DFT results

r²SCAN run on rhombohedral ThLaN₂ in R3̄m finished: energy width ΔE of the transparent range above the lowest plasmon resonance = 0.51 eV, hyperbolic window width ΔE = 0.00 eV, C* = 30, L* = 34, colour coordinate a* = 19, color coordinate b* = -24
r²SCAN run on perovskite NbCaO₃ finished: energy width ΔE of the transparent range above the lowest plasmon resonance = 2.73 eV, hyperbolic window width ΔE = 0.00 eV, C* = 58, L* = 39, colour coordinate a* = 53, color coordinate b* = 22
r²SCAN run on orthorhombic Nb₂LaRb₂O₇ in Cmcm finished: energy width ΔE of the transparent range above the lowest plasmon resonance = 3.03 eV, hyperbolic window width ΔE = 0.96 eV, C* = 9, L* = 34, colour coordinate a* = -1, color coordinate b* = -9
r²SCAN run on full-Heusler GaFeCo₂ finished: energy width ΔE of the transparent range above the lowest plasmon resonance = 0.00 eV, hyperbolic window width ΔE = 0.00 eV, C* = 15, L* = 86, colour coordinate a* = -10, color coordinate b* = 12
r²SCAN run on La3Ta2N6 in I4/mmm finished: energy width ΔE of the transparent range above the lowest plasmon resonance = 0.99 eV, hyperbolic window width ΔE = 0.77 eV, C* = 7, L* = 59.3, colour coordinate a* = -7, color coordinate b* = -1
r²SCAN run on hexagonal Hg₄Na₆Cs in P6̄m2 finished: energy width ΔE of the transparent range above the lowest plasmon resonance = 0.29 eV, hyperbolic window width ΔE = 0.00 eV, C* = 4, L* = 89, colour coordinate a* = -2, color coordinate b* = 4
r2SCAN+rVV10 run on rhombohedral HfSBr in R3m finished: energy width ΔE of the transparent range above the lowest plasmon resonance = 1.03 eV, hyperbolic window width ΔE = 0.33 eV, C* = 5, L* = 59, colour coordinate a* = -3, color coordinate b* = -4
r2SCAN+rVV10 run on Sr2TaNb4O9 in P4/mmm finished: energy width ΔE of the transparent range above the lowest plasmon resonance = 0.00 eV, hyperbolic window width ΔE = 0.49 eV, C* = 21, L* = 67, colour coordinate a* = -12, color coordinate b* = 17
r²SCAN run on monoclinic YCBr in C2/m finished: energy width ΔE of the transparent range above the lowest plasmon resonance = 0.10 eV, hyperbolic window width ΔE = 2.11 eV, C* = 16, L* = 63, colour coordinate a* = 2, color coordinate b* = 16
r²SCAN run on cubic PtMnSb in F4̄3m finished: energy width ΔE of the transparent range above the lowest plasmon resonance = 0.00 eV, hyperbolic window width ΔE = 0.00 eV, C* = 10, L* = 64, colour coordinate a* = -5, color coordinate b* = -8
r2SCAN+rVV10 run on rhombohedral Bi₃CaO₆ in R3̄ finished: energy width ΔE of the transparent range above the lowest plasmon resonance = 0.12 eV, hyperbolic window width ΔE = 1.19 eV, C* = 4, L* = 48, colour coordinate a* = -2, color coordinate b* = 3
r²SCAN run on cubic Au₄K₃Cs₁₂ in Im3̄m finished: energy width ΔE of the transparent range above the lowest plasmon resonance = 0.10 eV, hyperbolic window width ΔE = 0.00 eV, C* = 42, L* = 51, colour coordinate a* = 26, color coordinate b* = 33